Computed values

MoSe2, sheet; DFT-PBE; average in-plane Young's modulus of the sheet 104.3 N/m
MoTe2, two-dimensional crystal; Stillinger-Weber (force field); average in-plane Young's modulus of the sheet 80.40 N/m
SnMgO2, two-dimensional crystal; MACE-MPA-0 (machine-learned potential); average in-plane Young's modulus of the sheet 37.97 N/m
InSe, two-dimensional crystal; PET-OMAD-S (machine-learned potential); average in-plane Young's modulus of the sheet 44.99 N/m